Calculated properties

| formula | symmetry | functional | magnetic moment [μB per atom] |
|---|---|---|---|
| Gd₅Si₃ | P6₃/mcm | r2SCAN+D3 | 4.75 |